When Li$_{3}$VS$_{4}$ in I$\bar{4}$2m is calculated with r2SCAN+rVV10, the volume is 20.2 Å^3/atom.